Calculated properties

When gaseous IrS2⁺ (singlet, rearranged, cation of: iridium disulfide) is calculated with ωB97X-D3(BJ) (remark: a ground state's spin is unsure), the distance between the closest pair of iridium and sulfur atoms is 2.194 Å and the S-Ir-S bond angle is 52 deg.